Crystal, Symmetry, Case, Theory, Mean B 1s BE (with core hole) [eV], Largest B 1s core-level shift between any two sites [eV]
BOF, Cmc21, element: B, "r2SCAN, with a core hole", 189.59, 0.00